We ran r2SCAN+rVV10 on AlPSe4 [C2/c] and found that its distance between the nearest phosphorus and selenium atoms is 2.22 Å and its distance between the nearest aluminum and selenium atoms is 2.39 Å.

When Ba2In3Ga4Al [P-4m2] is calculated with DFT (r2SCAN), the distance between the nearest indium and gallium atoms is 2.73 Å, the distance between the nearest gallium and aluminum atoms is 2.78 Å and the distance between the nearest barium and indium atoms is 3.61 Å.